the study of adsorption in HSE06 (starting from r2SCAN+rVV10's structures) gives the (0001) facet of rhodium indium tin selenide (Rh₃InSnSe₂) (R-3m) (slab: large) (remark: at this coverage) an adsorption energy of H by HSE06 of -0.65 eV.
r2SCAN gives Na2Te2O7 (Imma) (face: (0 1 1)) a surface energy of the lowest termination of (011) of 0.79 J/m².
r2SCAN+rVV10 gives the (010) surface of Li2MgSiO4 (Pc) a semilocal electron affinity of 0.54 eV and a semilocal ionisation energy of 6.33 eV.
r2SCAN+rVV10 predicts that intermetallic Rh₂CuSn₂ (Pmma) has a spin polarisation of the current, negative for the minority spin of 0.00 %, a root-mean-square Fermi velocity of 5.53 10⁵ m/s, a lowest plasma frequency of any direction of 3.43 eV, a resistivity times mean free path of 13.9 10⁻¹⁶ Ω m², a resistivity times mean free path, along the best axis of 9.1 10⁻¹⁶ Ω m² and a resistivity times mean free path, along the worst axis of 20.3 10⁻¹⁶ Ω m².